Calculated properties

## trigonal Mg<sub>2</sub>SrN<sub>2</sub> (P-3m1), carriers: electrons
DFT-HSE06 results
electron mass in HSE06 without spin-orbit coupling, in the lightest direction: 0.21 mₑ
electron mass in HSE06 without spin-orbit coupling, in the heaviest direction: 0.27 mₑ
assured density-of-states mass of the electrons in HSE06 without spin-orbit coupling: 0.23 mₑ
complexity factor of the electrons in HSE06 without spin-orbit coupling: 1.0
assured complexity factor of the electrons in HSE06 without spin-orbit coupling: 1.0
least vertical distance from the electrons' band to the next, near its edge, in HSE06 without spin-orbit coupling: 2.34 eV